First-principles data

r²SCAN predicts that TaNb<sub>4</sub>Fe<sub>4</sub>Si<sub>4</sub>(130) surface (#87) has a surface energy σ of 2.79 J m⁻².
r²SCAN+rVV10 gives Na<sub>4</sub>MgWO<sub>6</sub>(11-1) surface (#12) a surface energy σ of 0.85 J m⁻².
r²SCAN predicts that the (012) surface of KSrNbVO6 (Fddd) has a surface energy σ of 1.12 J m⁻².
r²SCAN gives Cs<sub>4</sub>CI<sub>3</sub>(01-15) surface (#166) a surface energy σ of 0.14 J m⁻².
r²SCAN+rVV10 gives the (010) surface of AgSbTe (P-1) a surface energy σ of 0.35 J m⁻².
r²SCAN+rVV10 predicts that the (310) surface of TeO2 (I-42d) has a surface energy σ of 0.49 J m⁻².
r²SCAN+rVV10 predicts that Hg<sub>3</sub>BeSe<sub>4</sub>(110) surface (#121) has a surface energy σ of 0.38 J m⁻².
r²SCAN predicts that cubic perovskite SrCuO<sub>3</sub>(100) surface has a surface energy σ of 0.54 J m⁻².
r²SCAN predicts that La<sub>2</sub>Tc<sub>3</sub>O<sub>9</sub>(0001) surface (#165) (remark: may be polar) has a surface energy σ of 1.56 J m⁻².
r²SCAN+rVV10 predicts that KBiRe<sub>2</sub>O<sub>6</sub>(211) surface (#31) (remark: may be polar) has a surface energy σ of 1.05 J m⁻².
r²SCAN gives EuGe2-type strontium digermanide(10-11) surface a surface energy σ of 0.70 J m⁻².
PBEsol gives Co<sub>2</sub>NbSn(112) surface (#139) a surface energy σ of 1.69 J m⁻².
r²SCAN predicts that Mn<sub>4</sub>Ga<sub>3</sub>Ge(421) surface (#123) has a surface energy σ of 1.25 J m⁻².
r²SCAN gives DyMo<sub>2</sub>Fe<sub>10</sub>(010) surface (#71) a surface energy σ of 2.37 J m⁻².
r²SCAN gives the (11-1) face of antimony pentoxide (Sb<sub>2</sub>O<sub>5</sub>) (#15) a surface energy σ of 1.26 J m⁻².
r²SCAN+U gives Mn<sub>2</sub>MoO<sub>5</sub>(112) surface (#141) a surface energy σ of 0.57 J m⁻².
r²SCAN gives the (001) surface of Pt2MoO7 (P21/c) (remark: may be polar) a surface energy σ of 1.90 J m⁻².
r²SCAN+rVV10 predicts that CdI<sub>2</sub>Cl<sub>3</sub>(001) surface (#2) (remark: may be polar) has a surface energy σ of 0.19 J m⁻².
r²SCAN predicts that V<sub>12</sub>Cu<sub>3</sub>Ga<sub>4</sub>AlN<sub>4</sub>(10-1) surface (#1) has a surface energy σ of 2.51 J m⁻².
r²SCAN predicts that Ti<sub>5</sub>Si<sub>2</sub>C<sub>3</sub> MAX phase(01-15) surface has a surface energy σ of 2.25 J m⁻².
r²SCAN predicts that the (20-21) surface of Zr3Re3Si2B (P-62m) has a surface energy σ of 2.67 J m⁻².
r²SCAN gives the (010) surface of Ca2Ru3Ir2B4 (Fmmm) a surface energy σ of 1.56 J m⁻².
r²SCAN gives MoAl<sub>5</sub>(11-22) surface (#182) a surface energy σ of 1.64 J m⁻².
r²SCAN predicts that the (10-1) surface of V6SiC3 (P21/m) has a surface energy σ of 2.27 J m⁻².